Computed values

- GeLa (100) surface (Cmcm, orthorhombic), slab thickness = 9.1 Å: HISS vacuum work function 3.16 eV
- Ni2In3 (P-3m1), (11-20) surface, 4.4 Å film: AM05 (remark: doubtful: the k-mesh, or the interpolation on it, may be too coarse) vacuum work function 4.05 eV